{"formula": "Cs3Pr2PmSe6", "sg": "C2/m", "xc": "r2SCAN+rVV10 shifted to the HSE06 gap", "refractive index at long wavelengths": 2.29, "electronic permittivity": 5.22, "refractive index at 589 nm": 2.45, "birefringence at long wavelengths": 0.093, "birefringence at 589 nm": 0.133, "Abbe number": 9.3}
{"formula": "strontium hexafluorozirconate", "sg": "#166", "xc": "r2SCAN shifted to the HSE06 gap", "refractive index at 589 nm (across c)": 1.52, "refractive index at 589 nm (along c)": 1.55}